At the DFT (PBE) level, orthorhombic KNaBi8O12I2 in Immm (remark: doubtful: the cell and its end members may not have kept one structure) shows a ΔE_mix vs. P6/mmm KBi4O6I and P6/mmm NaBi4O6I of 0.140 meV/atom.